DFT results

Crystal  Space group  Theory  Calculated least direct gap [eV]  Calculated band gap with spin-orbit coupling [eV]
CaB4Se7  Pmn21  HSE06 hybrid DFT  3.18  3.06